DFT results

Within r2SCAN+rVV10, cubic barium copper phosphide BaCuP (P213) is found to have a m*_DOS,e of 2.68 m₀, a smallest principal value of the conduction-band effective mass tensor of 0.61 m₀, a heaviest principal electron mass of 0.61 m₀, a CB to CB+1 separation ΔE at the CBM k-point of 0.07 eV, a hole DOS mass of 5.81 m₀ and a lowest hole effective mass in any crystal direction of 1.18 m₀.

Within DFT (r2SCAN), hexagonal Ti-Pt-Ga compound TiPtGa (P63/mmc) is found to have a largest atom-resolved magnetic moment of 0.42 μ_B, a magnetisation μ0M of 0.00 T, a spin polarization ratio at the Fermi energy (absolute value) of 0.0 % and an energy advantage of parallel spin alignment over the best alternative arrangement of -5 meV per magnetic atom.

Within DFT (PBEsol), tetragonal calcium aluminum arsenide CaAlAs (I4/mmm) is found to have a net magnetization of 0.00 μB/atom.

monoclinic sodium silver rhodium oxide NaAgRh2O4 (P2/m) was studied in DFT (r2SCAN), where its net magnetization equals 0.00 μB/atom.

Within isotropic Eliashberg theory in PBEsol, cubic Li-Lu-Tl compound LiLuTl2 (Fm-3m) is found to have an isotropic Eliashberg Tc of 0.0 K.

Within a calculation of effective masses (r2SCAN on HSE06's structure, without spin-orbit coupling), orthorhombic Ga2AsSeBr (Pmn21) is found to have an avg. mh* of 0.34 m₀, a m*_DOS,e of 0.27 m₀, a smallest principal value of the conduction-band effective mass tensor of 0.14 m₀, a heaviest principal electron mass of 0.62 m₀, a CB to CB+1 separation ΔE at the CBM k-point of 0.61 eV and a hole DOS mass of 0.98 m₀.

Within r2SCAN+D4, trigonal BiTeI (bismuth tellurium iodide) (P3m1) is found to have a volume of 39.0 Å3/atom.

Within DFT (r2SCAN), monoclinic LiAl(CN2)2 (C2/m) is found to have an ion-clamped dielectric constant of 3.47.

Within DFT (r2SCAN), cubic titanium ruthenium boride TiRu3B (Pm-3m) is found to have an enthalpy of formation of -0.34 eV per atom.

Experimentally, PbS (Fm-3m) has a refractive index of 3.91 (average index, visible light). orthorhombic PbS (lead monosulfide) (Cmcm) was studied in r2SCAN, of the electrons alone, where its optical birefringence equals 0.662 and its index of refraction equals 3.478.

orthorhombic lithium calcium lanthanum selenide LiCaLaSe3 (Imm2) was studied in hybrid DFT (HSE06), where its computed band gap equals 2.53 eV.

AcI3 (Cmcm) was studied in DD-r2SCANH with spin-orbit coupling, where its computed band gap equals 3.53 eV.